When a primary O recoil in InGaZnO₄ (IGZO) (layered structure with Ga/Zn ordering, lattice parameters b < a < c, bonded to 2 Ga and 2 Zn, 182-atom cell, 0 K, knock-on direction [-0.03 -1 -0.16], 44° away from the nearest bond direction, path passing 0.7 Å from the Ga atom 3.9 Å ahead, one trajectory after a 17.2 eV recoil) is calculated with r2SCAN molecular dynamics, the final PKA distance d_final from its starting site is 4.8 angstrom.